First-principles data

According to PBE+D3, ordered Ga$_{0.75}$Al$_{0.25}$N [Pm, No. 6] ((001)-plane biaxial strain: -3%, cell clamped out of plane) has a hole conductivity effective mass (directional harmonic mean) of 0.580 m0, a strain energy E$_{s}$ of 29.77 meV per atom and a mean biaxial stress (tension positive) of -14.90 GPa.
At the EAM (force field) level, Ti2WMoAl12 [I4/mmm] (remark: doubtful: it relaxed to a cell whose proportions differ from the given one's by over 8%) shows a bulk modulus of 65 GPa.
At the DFT-r2SCAN level, titanium orthosilicate (TiSiO$_{4}$) [P2, No. 3] (+2.25% strain applied along the [010] axis) shows a theoretical direct gap E$_{g}$,dir of 4.453 eV.
According to DFT-PBEsol, PtCu$_{2}$ [Pnnm, No. 58] (with the lattice vectors of PtGe$_{2}$) has a near-Fermi-level density of states (DOS, window half-width ≈ 0.4 eV) of 0.688 states/eV per atom.